Calculated properties

formula; space group; method; remark; heat of formation [eV/atom]
Si11Ge; C2; r2SCAN meta-GGA; -; 0.21
In3BiSb2S6; Cm; rVV10; -; -0.43
SrMgAl2Si2; P-3m1; vdW-DF2; -; -0.17
AlRbS2; #40; N12; doubtful: it includes the strain energy of another functional's geometry; -1.20
Ga4Cu3ZnEu2; #8; r2SCAN meta-GGA; -; -0.41
LaCu2SbO2SSe; #44; GGA-PBEsol; -; -1.43
Al2Au2Sr; #129; N12; doubtful: it includes the strain energy of another functional's geometry; -0.50
WSi2C3; #119; PET-OMat-S (machine-learned potential); -; 0.20
Sr3Zn2Sn4; C2/m; PET-MAD-S 1.6 (machine-learned potential); -; -0.60
Al2SrGe2O8; #147; r2SCAN meta-GGA; -; -2.71
Sr4CaCdN2Bi2; #123; SevenNet-l3i5 (machine-learned potential); -; -0.78
AlNbCN; P3m1; GGA-PBEsol; -; -0.46
Ag6Rh2ScMg7; #107; PET-MAD-S 1.6 (machine-learned potential); -; -0.37
InAlSrGe2O8; #143; GGA-PBEsol; -; -2.12
AlAu2Zr3; #227; vdW-DF2; doubtful: it includes the strain energy of another functional's geometry; -0.36
GaAlSc6O; #216; HSE06 hybrid DFT; -; -0.96
Al3CuNi2Y3; #189; MACE-MPA-0 (machine-learned potential); -; -0.55
MoWC; #29; BLYP; doubtful: it includes the strain energy of another functional's geometry; -0.10
Ag2Al2S3Te; C2; GGA-PBEsol; -; -0.62
PbCsCl2Br; #127; MACE-MPA-0 (machine-learned potential); -; -1.60
Cu8CaAs4; #87; HSE06 hybrid DFT; doubtful: it includes the strain energy of another functional's geometry; -0.24
ordered Sc2SiTe0.25Se0.75; #166; PET-OMat-S (machine-learned potential); -; -1.10
RuHf2Si2; #127; GGA-PBEsol; -; -0.93
Ga2Ti6As; #189; GGA-PBEsol; -; -0.60